Calculated properties

* orthorhombic AlS3SeW [No. 38]: r²SCAN (remark: doubtful: the cell and its end members may not have kept one structure) energy of mixing from WAlS4 and WAlSe4 in the Cmmm structure 8.163 meV/atom
* orthorhombic AlS2Se2W [No. 65]: optB88-vdW (remark: doubtful: the cell and its end members may not have kept one structure) energy of mixing from WAlS4 and WAlSe4 in the Cmmm structure -25.14 meV/atom